H2O2* dissociation to 2 OH* on the Rh(111) surface covered with 9.9 CO per nm², 1.01 nm² cell; RPBE//rev-vdW-DF2 (remark: not checked against measurements); reaction energy with each species adsorbed separately -1.82 eV
CH3CH(CH3)N(ads) → CH3CH(CH2)N(ads) + H(ads) on CoSi2(110) with mixed Co/Si termination; rev-vdW-DF2 (remark: not checked against measurements); reaction energy with each species adsorbed separately 0.39 eV
HfSiO4 glass, reaction Si-O + NH3 → Si-NH2 + H-O of one molecule with one Si-O bond, mean over 3 typical bonds; rev-vdW-DF2 on r²SCAN+rVV10 geometries (remark: the same calculation in r2SCAN+rVV10 missed its lab check on reaction energies; a learned potential made the glass; the search is unsure in glasses with a metal; at some sites the attacked bond doesn't fully break; at some sites the search may have missed a lower form); net reaction energy E_rxn (reference: molecule in vacuum and empty glass matrix, negative values favorable) 0.22 eV
hydroxylated α-Al2O3(0001), with 15.3 bridging OH per nm², reaction O-H* + (O)2Ta(NMe2)3* → (O)3Ta(NMe2)2* + HNMe2 (later ligand exchange; following O-H* + Ta(NMe2)5 → O-Ta(NMe2)4* + HNMe2 and then O-H* + O-Ta(NMe2)4* → (O)2Ta(NMe2)3* + HNMe2; the grafted Ta is bonded to two O and one OH of the surface), 1.37 nm² cell; RPBE//r²SCAN+rVV10 (remark: not checked against measurements); reaction energy to the separated products 0.56 eV; reaction energy to separated products at the most favourable site found -1.27 eV; ΔE_rxn to the adsorbed products, prior to product desorption 0.39 eV; energy of desorption of the volatile reaction product 0.17 eV
otherwise chlorine-terminated Si(001)-2×1 surface, reaction SnCl2(g) → SnCl2* (addition to dangling bonds; the Sn atom bridges the two sites) at the two atoms of one dimer (bare Ge and bare Ge), 2.36 nm² cell; HSE06-D3(BJ)//r²SCAN+rVV10 (remark: not checked against measurements); energy change on forming the product from the separated reactants -1.18 eV
reaction TaH2Cp2* → TaH2(Cp)* + (Cp)* on N-terminated ε-TaN(10-11); r²SCAN+rVV10//rev-vdW-DF2 (remark: this method puts whole depositions too far uphill; an adsorbate's ring lies on the surface, and has nearly left its metal); reaction energy with each species adsorbed separately -1.34 eV
SiH3Cl* dissociating to SiH2Cl* + H* on Co/Si-terminated CoSi(100) at 1.3 iPr-amd/nm², 1.56 nm² cell, iPr-amd: N,N'-diisopropylacetamidinate; RPBE//rev-vdW-DF2 (remark: not checked against measurements; it may split as it lands); reaction energy with each species adsorbed separately -0.31 eV
reaction CCC* → C2* + C* on Al/Cu-terminated η2-CuAl(001) (axes b < c < a); r²SCAN+rVV10//rev-vdW-DF2 (remark: not checked against measurements); reaction energy with each species adsorbed separately -0.11 eV
the reaction Si3H8* → SiH3SiHSiH3* + H* on Ni/Si-terminated NiSi(111) precovered with 1.7 CH2CHCH2 per nm², 1.16 nm² cell; r²SCAN+rVV10//rev-vdW-DF2 (remark: not checked against measurements); reaction energy with each species adsorbed separately -1.51 eV
GaN(10-10), otherwise clean, with a single Sc in the closest top site of the same kind not bonded to the site, reaction H* + H* → H2(g) (recombinative desorption) at two bonded surface atoms (Ga-H and N-H), 1.32 nm² cell; HSE06-D3(BJ)//r²SCAN+rVV10 (remark: not checked against measurements); reaction energy to the separated products 2.06 eV; surface reaction energy excluding product desorption 1.77 eV; desorption energy of the volatile product 0.29 eV
reaction AlCpI* → Al(Cp)* + I* on Al-terminated NiAl(100); optB88-vdW//rev-vdW-DF2 (remark: this method puts whole depositions too far uphill; an adsorbate's ring lies on the surface, and has nearly left its metal); reaction energy with each species adsorbed separately -0.24 eV
reaction HfH(cyclo[CCHCHCHCH])Cp(NH)Cl* → HfH(cyclo[CCHCHCHCH])CpCl* + NH* on Hf/N-terminated HfN(100); r²SCAN+rVV10//rev-vdW-DF2 (remark: this method puts whole depositions too far uphill); reaction energy with each species adsorbed separately 1.40 eV
amorphous InGaZnO4, reaction In-O + H2 → In-H + H-O of one molecule with one In-O bond, at one 2.2 Å bond picked for a low transition state, with the attacked In bonded to 5 O, and the leaving O to 2 Zn and 2 In at angles of 103°, 104° and 105° to the bond; rev-vdW-DF2 on r²SCAN+rVV10 geometries (remark: the same calculation in r2SCAN+rVV10 missed its lab check on reaction energies; a learned potential made the glass; other bonds change too; the search is unsure in glasses with a metal; reducing the cations instead may be far more favourable; includes a lasting rearrangement of the glass); net reaction energy E_rxn (reference: molecule in vacuum and empty glass matrix, negative values favorable) 0.00 eV
the reaction SiF4* → SiF3* + F* on Si-terminated MnP-type RhSi(011) (axes b < a < c) precovered with 15.2 Si per nm², 1.58 nm² cell; RPBE//rev-vdW-DF2 (remark: not checked against measurements); reaction energy with each species adsorbed separately -0.74 eV
a-Si3N4 (4.3 F nm⁻², 4.3 NH nm⁻²), etch step (*N)2(*NH)SiF + HF(g) + HF(g) → (*N)(*NH)SiF2 + *NH + HF(g) (HF breaking the Si-N back bond (to *N), with a second HF as the proton's relay), at the Si that starts bonded to F at 1.59, N at 1.69, N at 1.80 and N at 1.84 Å, whose 1.80 Å bond breaks, 1.16 nm² cell; HSE06-D3(BJ)//r²SCAN+rVV10 (remark: not checked against measurements; its edge-sharing tetrahedra may be unusually reactive; one patch of a glass that a learned potential made; one site of one small amorphous model; the surface is metastable, as it has a lower form); ΔE (separated reactants → adsorbed products) -0.78 eV
otherwise bare Ge(001)-(2×1), reaction Br* + H* → HBr(g) (recombinative desorption) at facing atoms of two dimer rows (Ge-Br and Ge-H), 2.56 nm² cell; RPBE//r²SCAN+rVV10 (remark: not checked against measurements); reaction energy to the separated products 1.15 eV